Simulation summary

G0W0@ωB97X-D3(BJ)//ωB97X-D3(BJ) predicts that gaseous MnCl(CO) (name: carbonylchloromanganese) (remark: not checked against measurements) has a binding energy of the occupied level numbered 13 from the HOMO, degenerate sets counted once of 16.0 eV, a binding energy of the occupied level numbered 14 from the HOMO, degenerate sets counted once of 16.1 eV, a binding energy of the occupied level numbered 15 from the HOMO, degenerate sets counted once of 16.3 eV, a binding energy of the occupied level numbered 16 from the HOMO, degenerate sets counted once of 19.3 eV, a binding energy of the occupied level numbered 17 from the HOMO, degenerate sets counted once of 23.6 eV and a binding energy of the occupied level numbered 18 from the HOMO, degenerate sets counted once of 34.8 eV. G0W0@ωB97X-D3(BJ)//ωB97X-D3(BJ) predicts that gaseous VI4 (name: vanadium tetraiodide) (remark: not checked against measurements) has a binding energy of the occupied level numbered 13 from the HOMO, degenerate sets counted once of 21.5 eV. G0W0@ωB97X-D3(BJ)//ωB97X-D3(BJ) predicts that gaseous Ir(OAc) (name: (acetato)iridium) (remark: not checked against measurements; a ground state's spin is unsure) has a binding energy of the occupied level numbered 13 from the HOMO, degenerate sets counted once of 14.0 eV, a binding energy of the occupied level numbered 14 from the HOMO, degenerate sets counted once of 14.6 eV, a binding energy of the occupied level numbered 15 from the HOMO, degenerate sets counted once of 16.0 eV, a binding energy of the occupied level numbered 16 from the HOMO, degenerate sets counted once of 16.3 eV, a binding energy of the occupied level numbered 17 from the HOMO, degenerate sets counted once of 16.6 eV and a binding energy of the occupied level numbered 18 from the HOMO, degenerate sets counted once of 18.4 eV. G0W0@ωB97X-D3(BJ)//ωB97X-D3(BJ) predicts that gaseous Mo(allyl)(CO)2 (name: (allyl)dicarbonylmolybdenum) (remark: not checked against measurements; a ground state's spin is unsure) has a binding energy of the occupied level numbered 13 from the HOMO, degenerate sets counted once of 15.0 eV, a binding energy of the occupied level numbered 14 from the HOMO, degenerate sets counted once of 15.3 eV, a binding energy of the occupied level numbered 15 from the HOMO, degenerate sets counted once of 16.4 eV, a binding energy of the occupied level numbered 16 from the HOMO, degenerate sets counted once of 17.5 eV, a binding energy of the occupied level numbered 17 from the HOMO, degenerate sets counted once of 18.3 eV and a binding energy of the occupied level numbered 18 from the HOMO, degenerate sets counted once of 18.8 eV. G0W0@ωB97X-D3(BJ)//ωB97X-D3(BJ) predicts that gaseous SiCpF3 (name: (cyclopentadienyl)trifluorosilane) has a binding energy of the occupied level numbered 13 from the HOMO, degenerate sets counted once of 18.1 eV, a binding energy of the occupied level numbered 14 from the HOMO, degenerate sets counted once of 18.4 eV, a binding energy of the occupied level numbered 15 from the HOMO, degenerate sets counted once of 18.8 eV and a binding energy of the occupied level numbered 16 from the HOMO, degenerate sets counted once of 20.0 eV. G0W0@ωB97X-D3(BJ)//ωB97X-D3(BJ) predicts that gaseous SiCl3(NEt2) (name: trichloro(diethylamino)silane) has a binding energy of the occupied level numbered 13 from the HOMO, degenerate sets counted once of 14.9 eV, a binding energy of the occupied level numbered 14 from the HOMO, degenerate sets counted once of 15.3 eV, a binding energy of the occupied level numbered 15 from the HOMO, degenerate sets counted once of 16.5 eV, a binding energy of the occupied level numbered 16 from the HOMO, degenerate sets counted once of 16.6 eV, a binding energy of the occupied level numbered 17 from the HOMO, degenerate sets counted once of 17.8 eV and a binding energy of the occupied level numbered 18 from the HOMO, degenerate sets counted once of 20.0 eV. G0W0@ωB97X-D3(BJ)//ωB97X-D3(BJ) gives gaseous BCl3(NMe3) (name: trichloro(trimethylamine)boron) (remark: not checked against measurements) a binding energy of the occupied level numbered 13 from the HOMO, degenerate sets counted once of 21.7 eV, a binding energy of the occupied level numbered 14 from the HOMO, degenerate sets counted once of 24.1 eV, a binding energy of the occupied level numbered 15 from the HOMO, degenerate sets counted once of 24.3 eV, a binding energy of the occupied level numbered 16 from the HOMO, degenerate sets counted once of 25.4 eV and a binding energy of the occupied level numbered 17 from the HOMO, degenerate sets counted once of 30.7 eV. G0W0@ωB97X-D3(BJ)//ωB97X-D3(BJ) gives gaseous CrOBr3 (name: tribromooxochromium) (remark: not checked against measurements) a binding energy of the occupied level numbered 13 from the HOMO, degenerate sets counted once of 13.4 eV, a binding energy of the occupied level numbered 14 from the HOMO, degenerate sets counted once of 13.4 eV, a binding energy of the occupied level numbered 15 from the HOMO, degenerate sets counted once of 14.9 eV, a binding energy of the occupied level numbered 16 from the HOMO, degenerate sets counted once of 15.1 eV, a binding energy of the occupied level numbered 17 from the HOMO, degenerate sets counted once of 15.3 eV and a binding energy of the occupied level numbered 18 from the HOMO, degenerate sets counted once of 24.3 eV. G0W0@ωB97X-D3(BJ)//ωB97X-D3(BJ) gives gaseous ZrCl3(NiPr2) (name: trichloro(diisopropylamido)zirconium) (remark: not checked against measurements) a binding energy of the occupied level numbered 13 from the HOMO, degenerate sets counted once of 14.8 eV, a binding energy of the occupied level numbered 14 from the HOMO, degenerate sets counted once of 15.4 eV, a binding energy of the occupied level numbered 15 from the HOMO, degenerate sets counted once of 16.2 eV, a binding energy of the occupied level numbered 16 from the HOMO, degenerate sets counted once of 17.1 eV, a binding energy of the occupied level numbered 17 from the HOMO, degenerate sets counted once of 18.6 eV and a binding energy of the occupied level numbered 18 from the HOMO, degenerate sets counted once of 20.5 eV. G0W0@ωB97X-D3(BJ)//ωB97X-D3(BJ) gives gaseous Mn(MeCp)(CO)2 (name: dicarbonyl(methylcyclopentadienyl)manganese) (remark: not checked against measurements; a ground state's spin is unsure) a binding energy of the occupied level numbered 13 from the HOMO, degenerate sets counted once of 14.3 eV, a binding energy of the occupied level numbered 14 from the HOMO, degenerate sets counted once of 14.4 eV, a binding energy of the occupied level numbered 15 from the HOMO, degenerate sets counted once of 14.5 eV, a binding energy of the occupied level numbered 16 from the HOMO, degenerate sets counted once of 14.8 eV, a binding energy of the occupied level numbered 17 from the HOMO, degenerate sets counted once of 15.3 eV and a binding energy of the occupied level numbered 18 from the HOMO, degenerate sets counted once of 15.5 eV. G0W0@ωB97X-D3(BJ)//ωB97X-D3(BJ) predicts that gaseous MnBr(CO) (name: bromo(carbonyl)manganese) (remark: not checked against measurements) has a binding energy of the occupied level numbered 13 from the HOMO, degenerate sets counted once of 16.0 eV, a binding energy of the occupied level numbered 14 from the HOMO, degenerate sets counted once of 16.0 eV, a binding energy of the occupied level numbered 15 from the HOMO, degenerate sets counted once of 16.2 eV, a binding energy of the occupied level numbered 16 from the HOMO, degenerate sets counted once of 19.3 eV, a binding energy of the occupied level numbered 17 from the HOMO, degenerate sets counted once of 22.9 eV and a binding energy of the occupied level numbered 18 from the HOMO, degenerate sets counted once of 34.9 eV. G0W0@ωB97X-D3(BJ)//ωB97X-D3(BJ) gives gaseous ZrF4(NHMe2) (name: (dimethylamine)tetrafluorozirconium) (remark: not checked against measurements) a binding energy of the occupied level numbered 13 from the HOMO, degenerate sets counted once of 18.2 eV, a binding energy of the occupied level numbered 14 from the HOMO, degenerate sets counted once of 22.3 eV, a binding energy of the occupied level numbered 15 from the HOMO, degenerate sets counted once of 24.1 eV, a binding energy of the occupied level numbered 16 from the HOMO, degenerate sets counted once of 29.8 eV, a binding energy of the occupied level numbered 17 from the HOMO, degenerate sets counted once of 34.7 eV and a binding energy of the occupied level numbered 18 from the HOMO, degenerate sets counted once of 35.7 eV.